Computed values

Within PET-OMAD-S (machine-learned potential), tetragonal Ag1 Cu1 Si1 Te4 Zn1 (I-4) is found to have a G_VRH of 19.75 GPa, a Hill-averaged Young's modulus of 52.56 GPa, an elastic constant C11 of 68.78 GPa, an elastic constant C12 of 42.59 GPa, an elastic constant C13 of 43.39 GPa and an elastic constant C33 of 69.22 GPa.
Within r2SCAN meta-GGA, RuAl2 (I4/mmm) is found to have a G_VRH of 137.2 GPa, a Hill-averaged Young's modulus of 329.9 GPa, an elastic constant C11 of 326.1 GPa, an elastic constant C12 of 116.3 GPa, an elastic constant C13 of 119.3 GPa and an elastic constant C33 of 301.7 GPa.
cubic Cl2 Mg3 Te2 (I213) was studied in DFT (PBEsol), where its G_VRH equals 13.40 GPa, its Hill-averaged Young's modulus equals 35.63 GPa, its elastic constant C11 equals 51.87 GPa, its elastic constant C12 equals 26.42 GPa and its elastic constant C44 equals 13.86 GPa.
Within EAM (force field), NiCu2Al (P4/mmm) is found to have a G_VRH of 20.41 GPa, a Hill-averaged Young's modulus of 56.19 GPa, an elastic constant C11 of 87.35 GPa, an elastic constant C12 of 68.92 GPa, an elastic constant C13 of 71.46 GPa and an elastic constant C33 of 85.19 GPa.